Calculated properties

According to vdW-DF2, Ru(EtCp)2 adsorbed on TiN(111), with a full layer of O in the places of the next N (not dissociated, surface concentration 0.68E14 cm-2) (remark: an idealized termination; a bond of the surface opens) has a shortest bond from adsorbate Ru to surface Ti of 2.86 Å.
According to rev-vdW-DF2, Ru(EtCp)2 adsorbed on bare Ti(0001) (not dissociated, surface concentration 0.84E14 cm-2) (remark: the program warned about an electronic state; partly dissociated, with a bond stretched by over 18%; at best metastable, as a reacted form is lower in r2SCAN+rVV10) has a shortest bond from adsorbate Ru to surface Ti of 2.60 Å.